First-principles data

Compound	Symmetry	Method	Result
AlNi$_2$Ca	P6$_3$/mmc	r²SCAN	L* 76; color coordinate a* 1; CIELAB b* (+ yellow, − blue) -2; colour coordinate C* (CIELAB) 2
Mg2GeS4	Pnma	r2SCAN shifted to the HSE06 gap	refractive index for 589 nm light polarised parallel to the a-axis 2.28; refractive index n$_b$ at 589 nm 2.27; refractive index n in the crystallographic c direction at λ = 589 nm 2.40